crystal	space group	system	functional	remark	result
HfZr2N3	#63	-3% (001) biaxial strain, out-of-plane dimension fixed	LAK	-	electronic density of states near the Fermi level (within about 0.4 eV) 0.274 states/eV per atom
Mg3B2Se6	#58	-	PBE	-	heat of formation -0.7 eV/atom
ordered Hf0.5Ti0.5Ge	#65	(100) biaxial strain, ε = +2.25%	PBEsol	-	maximum distance from Hf to its first-shell neighbors 3.150 Å; out-of-plane strain ε⊥ for the (100) orientation -1.950 %
HfSiC2	#160	+1% [1-100] uniaxial strain	PBE	-	lattice parameter a 3.333 Å; length of lattice vector c 16.76 Å; ρ 7.171 g cm⁻³; average nearest-neighbour interatomic distance 1.976 Å; d_min(Hf–first shell) 2.109 Å; maximum distance from Hf to its first-shell neighbors 2.223 Å
ordered InSe0.5S0.5	#31	+1.6% (001) biaxial strain, out-of-plane dimension fixed	PBE	-	calculated Eg 1.3 eV
HfSnTe4	I-4	+1.2% biaxial strain in the (001) plane	optB88-vdW	-	hole eff. mass (directional harmonic avg.) 0.517 m_0
MgPbSSe	#160	-	PET-OMAD-S (machine-learned potential)	-	average volume per atom 23 Å3/atom
AuVO2	R-3m	-	MACE-MPA-0 (machine-learned potential)	-	G_Hill 6.99 GPa; E_Hill 19.96 GPa; elastic stiffness c11 111.6 GPa; elastic stiffness c12 107.7 GPa; elastic stiffness c13 16.14 GPa; elastic stiffness c33 34.33 GPa
MgZn3O4	R3m	+3% uniaxial strain along [1-100]	PBEsol	-	electron effective mass 0.18 m_0
AuGaF4	#65	-	PBE+D3(BJ)	doubtful: the gap is so narrow that the bands may be inverted	hole eff. mass (directional harmonic avg.) 1.984 m_0
CsCl-type SiRu	Pm-3m	-	revTPSS	-	average volume per atom 12 Å3/atom
Cu6GaSn	#25	-	PET-OMAD-S (machine-learned potential)	-	G_Hill 45.85 GPa; E_Hill 122.4 GPa; isotropic Poisson ratio (VRH) 0.335; isotropic aggregate VP 4.492 km/s; S-wave velocity of the polycrystalline material 2.237 km/s; θD from elastic constants 318.6 K